DFT results

When a free-standing (001) slab of monoclinic (P21/c) Hf₀.₅Zr₀.₅O₂ with 6 cation layers (layer-ordered Hf/Zr, (2×1) surface cell, no adsorbates, 2 Ga on Hf sites with 1 O vacancy per 53 Å² cell, dopants one cation layer below the surface on the face with the lower pre-doping vacuum level) is calculated with r2SCAN+rVV10 (remark: not checked against measurements; includes a lasting rearrangement of the host), the doping energy per Ga atom, β-Ga₂O₃ source and m-HfO₂ sink is 0.642 eV per Ga and the change in the vacuum-level step ΔE_vac due to doping (high-E_vac minus low-E_vac surface, labeled before doping) is -0.56 eV.
When a freestanding rutile-type SnO₂ (P42/mnm) nanosheet with (110) faces and a thickness of 6 cation layers ((2×1) surface supercell, unpassivated, 2 Ga_Sn + 1 V_O per 43 Å², dopants in the central layers) is calculated with PBEsol on r2SCAN+rVV10 geometries (remark: not checked against measurements), the solution energy (taking up β-Ga2O3 and giving off rutile SnO2) is 0.775 eV per Ga and the vacuum-level step change abs(ΔE_vac(doped) − ΔE_vac(undoped)) is 0.05 eV.